Task: estimate the HSE06+D3(BJ) result for SiGe3Te4I4 [P1] (remark: doubtful: it includes the strain energy of another functional's geometry).
Answer: energy of mixing from SiTeI and GeTeI in the C2/m structure 0.980 meV/atom

Q: What does r2SCAN meta-GGA give for Al4N3P [Pm, #6] (remark: without LO-TO splitting)?
A: The highest zone-center phonon is 730 cm⁻¹.